First-principles data

| Crystal | Space group | System | Method | Remark | Result |
|---|---|---|---|---|---|
| MgAu6In | P-6m2, no. 187 | - | PBEsol | doubtful | DOS within ~0.2 eV of EF 0.287 states/eV per atom |
| LaZn4In | Cmmm | on the lattice of LaCu4In | PBEsol | - | DOS within ~0.2 eV of EF 0.277 states/eV per atom; orientationally averaged unscreened plasma frequency 4.236 eV; ρ × λ (directional average) 19.70 10⁻¹⁶ Ω m² |
| YPd2Al3 | P6/mmm | - | r²SCAN+SOC | - | DOS within ~0.2 eV of EF 0.397 states/eV per atom |
| CaAg3Ga2 | Cmmm, no. 65 | +1% isotropic strain within the (001) plane | r²SCAN-L | - | DOS within ~0.2 eV of EF 0.354 states/eV per atom; strain energy per atom 1.846 meV/atom; mean biaxial stress (tension positive) 1.263 GPa |
| Zr2MoPd | P4/mmm, no. 123 | keeping the Ta2MoPd lattice | HSE06 | - | DOS within ~0.2 eV of EF 0.482 states/eV per atom; mean magnitude of the group velocity on the Fermi surface 3.950 10⁵ m/s |
| NiCu4Sn | F-43m | on the lattice of AuCu4Sn | HSEsol | - | DOS within ~0.2 eV of EF 0.477 states/eV per atom |
| TaNbCu3Al3 | P4mm, no. 99 | +3% isotropic strain within the (001) plane | WC | - | DOS within ~0.2 eV of EF 0.555 states/eV per atom |
| ordered Zr0.25Hf0.75C | Cmmm, no. 65 | keeping the ZrTa3C4 lattice | PBEsol | - | DOS within ~0.2 eV of EF 0.137 states/eV per atom |
| TaNbGe | I4mm | on the lattice of TaNbSn | SOGGA | - | DOS within ~0.2 eV of EF 0.534 states/eV per atom; mean magnitude of the group velocity on the Fermi surface 4.605 10⁵ m/s |
| Ti3InB | Pm-3m, no. 221 | - | LAK | - | DOS within ~0.2 eV of EF 0.641 states/eV per atom |
| MnCo5Pt2 | I4/mmm, no. 139 | - | HSE06 | - | DOS within ~0.2 eV of EF 0.235 states/eV per atom; spin polarization ratio near the Fermi energy -29.60 %; maximum atom-resolved spin moment 4.078 μB |
| CSi5 | P3m1, no. 156 | - | HSE06 | - | DOS within ~0.2 eV of EF 0.013 states/eV per atom |